Computed values

Q: What does PBEsol ΔSCF on r2SCAN+rVV10 geometries give for a surface W atom (bonded to 10 W, and to Al of the adsorbate; level with the adsorbate-free surface's top heavy atom; one of 2 alike) beside reacted AlMe2(OiPr) (split into C4H10AlO (on W) and CH3 (on W)) on pristine W(110) (adsorbed at a surface density of 0.88 × 10¹⁴ per cm²) (remark: its lab check passed, but had no case like this; other products may be lower)?
A: The core-level W 4f7/2 binding energy (from the Fermi level, calibrated to one measured line) is 31.00 eV and the core-level W 4f7/2 binding-energy shift (relative to the substrate's own line) is -0.39 eV.